{"formula": "Ga1 In1 N4 Sc2", "sg": "P1, triclinic", "xc": "PBE", "mean nearest-neighbour (NN) distance of scandium for a coordination number of 4 [Å]": 2.103}